r²SCAN+rVV10 gives the point defect S(O) (site 3 of 3) in La3SnO3 (P-1) (1 in 12) (remark: doubtful: it includes the strain energy of another functional's geometry) a substitution energy of 2.35 eV.
MACE-MPA-0 (machine-learned potential) predicts that ScCoCuIn (F-43m) has a softest optical mode frequency at q = 0 (negative if unstable) of 95.54 cm-1.
rev-vdW-DF2 predicts that Ga substituting for Mn in CdMnBr4 (R-3m) (1 in 4) (remark: doubtful: the moment doesn't fit the electron count, so bands are partly filled on this k-mesh) has a calculated widest DOS gap near the Fermi level E_F of 0.579 eV and a calculated ε(lowest unoccupied) − ε(highest occupied) of 0.000 eV.
r²SCAN predicts that the point defect Cl(S) (site 4 of 4) in a sheet of ordered Hf0.75Ti0.25SSe (1 in 12) (remark: doubtful) has a net spin magnetisation per cell of 1 Bohr magnetons and a maximum site-projected spin moment of 0.252 Bohr magnetons.